Simulation summary

Compound	Symmetry	Case	Functional	Calculated smallest direct gap [eV]
ZrSnSe4	No. 82	+4.5% (110) biaxial strain, out-of-plane dimension fixed	HSE06@PBE	1.749
NaGaTe2	No. 140	cell parameters taken from NaInTe2	HSE06	1.082
PbSb2O6-type CaSb2O6	-	+0.75% uniaxial strain parallel to [1-100]	HSE06@PBE	4.855
LaAu2AlO4	No. 12	at a pressure of 10 GPa	PBEsol	1.431